Simulation summary

La2Ag4ZnIn3 in Amm2 was studied in HSE (remark: doubtful: the cell and its end members may not have kept one structure), where its LaAg2Zn2–LaAg2In2 mixing energy (I4/mmm endmembers as reference) equals -6.314 meV atom⁻¹.